First-principles data

When Ca2InGaN2 in P4mm is calculated with HSE06 (remark: without LO-TO splitting), the highest optical phonon frequency at Γ is 722 1/cm.

When hexagonal cobalt tungsten nitride (CoWN<sub>2</sub>) in P6<sub>3</sub>mc is calculated with WC (remark: not the ground state), the near-Fermi-level density of states (DOS, window half-width ≈ 0.2 eV) is 0.820 states/eV per atom, the spin polarisation in the vicinity of the Fermi level is -54.65 % and the maximum site-projected spin moment is 2.068 μB.

When cubic Sr<sub>4</sub>Ga<sub>6</sub>O<sub>12</sub>Te in I-43m is calculated with PBEsol, the conduction-band effective mass is 0.37 m_0.

We ran HSE06+BSE on trigonal MgAs<sub>2</sub>O<sub>6</sub> in P-31m and found that its refractive index at 589 nm including excitonic effects is 1.923.

We ran PBEsol+D3(BJ) on orthorhombic Au<sub>2</sub>POF<sub>5</sub> in Imm2 (constrained to the Ag<sub>2</sub>POF<sub>5</sub> lattice) and found that its computed E<sub>g</sub> (direct) is 0.860 eV.

When AlB2-type tantalum diboride (+2.4% equibiaxial strain in (10-10)) is calculated with HSE06, the computed bandgap is 0.0 eV. In experiments on unstrained TaB2 (P6/mmm), the band gap is 0 eV (metallic, no gap).

We ran PBEsol on tetragonal barium mercury fluoride (BaHgF<sub>4</sub>) in P4/mmm (remark: doubtful) and found that its m<sub>h</sub>* (harmonic average over directions) is 2.096 m_0.

We ran M11 on AlAs in P42/mnm and found that its computed bandgap is 6.1 eV. Experiment gives AlAs (F-43m) a band gap of 2.16 eV (298 K).

When monoclinic CaH<sub>4</sub>O<sub>2</sub>BrCl in Cm is calculated with PBEsol, the computed bandgap is 4.9 eV.

We ran HSE06 on tetragonal YTiPO in P4/nmm (remark: doubtful: it includes the strain energy of another functional's geometry) and found that its E<sub>f</sub> is -2.3 eV per atom.

When monoclinic MoSSe in Cm (+2.25% (100) biaxial strain, out-of-plane dimension fixed) is calculated with GFN1-xTB (tight binding) (remark: doubtful: it relaxed to a cell whose proportions differ from the given one's by over 8%), the lowest q = 0 optical phonon frequency ν<sub>opt</sub> (minus sign if imaginary) is 90.31 1/cm.

We ran LAK on cubic ytterbium silver antimonide (YbAgSb) in F-43m (remark: 4f levels left out) and found that its computed bandgap is 0.4 eV.

When rhombohedral Zn<sub>2</sub>SnSiO<sub>6</sub> in R3 is calculated with r2SCAN+rVV10, the E<sub>f</sub> is -2.1 eV per atom.

We ran HSE06 on tetragonal strontium iron sulfide (SrFe<sub>2</sub>S<sub>4</sub>) in I4/m (constrained to the BaFe<sub>2</sub>S<sub>4</sub> lattice) and found that its net magnetization is 0.0 μ_B/atom.

When tetragonal Rb<sub>2</sub>TiBr<sub>2</sub>Cl<sub>4</sub> in I4/mmm is calculated with PBEsol, the atomic volume is 29 Å3/atom.

We ran MGGAC on TmAgSe2 in P-421m (remark: doubtful: the average over energy may be far from the value at the Fermi level itself, and can even change the other way) and found that its near-Fermi-level density of states (DOS, window half-width ≈ 0.2 eV) is 0.589 states/eV per atom and its spin polarisation in the vicinity of the Fermi level is -95.61 %.

When tetragonal sodium zinc arsenate in I-4 is calculated with SevenNet-l3i5 (machine-learned potential), the G<sub>Hill</sub> is 16.53 GPa, the VRH Young's modulus is 43.20 GPa, the elastic constant C<sub>11</sub> is 66.10 GPa, the elastic constant C<sub>12</sub> is 30.77 GPa, the elastic constant C<sub>13</sub> is 31.84 GPa and the elastic constant C<sub>33</sub> is 35.42 GPa.

When tetragonal cesium magnesium antimonide (CsMg<sub>4</sub>Sb<sub>3</sub>) in P4/mmm (external pressure of 2 GPa) is calculated with MACE-MPA-0 (machine-learned potential) (remark: without LO-TO splitting), the highest optical phonon frequency at Γ is 261 1/cm.

When Au2PdCuIn2 in C2 is calculated with PBEsol (remark: without LO-TO splitting), the highest optical phonon frequency at Γ is 243 1/cm.

When monoclinic barium sulfide (Ba<sub>6</sub>S<sub>5</sub>) in C2/m is calculated with r2SCAN, the E<sub>f</sub> is -2.2 eV per atom.

When monoclinic MoSbAs in C2/m is calculated with r2SCAN, the E<sub>f</sub> is 0.0 eV per atom.

When trigonal In<sub>6</sub>PAs<sub>4</sub>Sb in P3m1 is calculated with PET-OMAD-S (machine-learned potential), the E<sub>f</sub> is -0.2 eV per atom.

We ran SCAN on WC-type ruthenium monoboride (-2% equibiaxial strain in (10-10)) and found that its atomic volume is 10 Å3/atom.

When tetragonal intermetallic NbMo<sub>2</sub>Cu in P4/mmm is calculated with PBEsol, the E<sub>f</sub> is 0.1 eV per atom.